Task: estimate the r²SCAN on HSE06 geometries result for a Mn–F defect pair (Mn$_{\mathrm{Ga}}$–F$_{\mathrm{i}}$) in GaN (gallium mononitride) (charge +1, spin 1, about Cs symmetry, nucleus: Ga with 4 N at 1.93 to 2.02 Å, 3.23 Å from the atom with the most spin) (remark: may be spin-contaminated).
Answer: ⁶⁹Ga quadrupole coupling constant 20.2 MHz and spin-up minus spin-down electron count in the atom's Voronoi cell 0.009 electrons